First-principles data

* amorphous InGaZnO4 (cooled at 270 K/ps), O atom (of a hydroxyl; neighbours In at 2.18 Å (which has 6 O), In at 2.23 Å (6 O); H at 0.992 Å; 0.99 Å from the defect) at interstitial H (charge -1; as a hydroxyl; nearest metals Zn at 2.6 Å, In at 2.6 Å, In at 2.7 Å, Ga at 3.0 Å and In at 3.4 Å): DFT (r2SCAN) (remark: such values missed their lab check; a learned potential made the glass; metals trap two of the electrons, and in HSE06 such forms are almost never as stable as charge +1) NQCC C_Q for ¹⁷O 6.68 MHz, asymmetry ηQ of the quadrupole coupling tensor 0.38